Crystal	System	Theory	C-H distance in the transition state (breaking bond) [Å]	Magnitude of the transition state's imaginary frequency (rigid slab) [cm-1]	Net Bader charge on the adsorbate in the transition state [e]	Zero-point correction to the forward barrier [eV]
surface reaction cyclo[CCCH2CH2CCCHCH](ads) → cyclo[CCCH2CHCCCHCH](ads) + H(ads) on Ir(100)	-	rev-vdW-DF2	1.35	638	-0.65	-0.17
the reaction CH3CH2OH* → CH3CHOH* + H* on Ru(0001) precovered with 1.3 cod per nm²	1.59 nm² cell, cod: 1,5-cyclooctadiene	rev-vdW-DF2	1.49	909	-0.18	-0.16